Calculations on TaMn2Te6 [#12] with r2SCAN+rVV10 yield a resistivity–mean free path product along the worst axis of 40.4 ×10⁻¹⁶ Ω m² and a charge-current spin polarization Pj of 54 %. With r2SCAN, we obtain for NaO8 [#166] a mean atoms-in-molecules (AIM) charge on Na of 0.90 e and a mean atoms-in-molecules (AIM) charge on O of -0.11 e. Calculations on Mn6Zn2CN [P4/mmm] with r2SCAN yield a B0 of 118 GPa. Calculations on Th4Si2AsSe [#139] with r2SCAN+rVV10 yield an unscreened plasma frequency of 4.26 eV, a root-mean-square Fermi velocity of 5.84 ×10⁵ m/s, a bulk resistivity × electron mean free path of 16.2 ×10⁻¹⁶ Ω m², a ħω_p,min of 4.25 eV, a ħω_p (max) of 4.27 eV and a resistivity × MFP along the best axis of 15.8 ×10⁻¹⁶ Ω m². Calculations on the 119Sn Mössbauer spectrum of K3SnF7 [Cm] with r2SCAN yield a δ(Sn) relative to CaSnO3 or SnO2 of -0.32 mm/s, a tin quadrupole splitting Δ of -0.23 mm/s, an EFG tensor eigenvalue Vzz for Sn of 2.56 ×10²¹ V/m² and a η of the EFG at Sn of 0.74. Calculations on GaZn5Ca6 [#65] with r2SCAN yield an absorption cross section per unit volume of a small sphere in water from 400 to 700 nm of 30 μm²/μm³ and an absorption cross section per unit volume of a small sphere in water from 700 to 1350 nm of 6.9 μm²/μm³. With r2SCAN, we obtain for Ga2MgLa3 [#123] a resistivity–mean free path product along the worst axis of 28.8 ×10⁻¹⁶ Ω m². With r2SCAN, we obtain for Fe3VNb2 [#166] a log-log slope of magnetic moment versus volume of 1.30 and a hydrostatic bulk modulus of 188 GPa.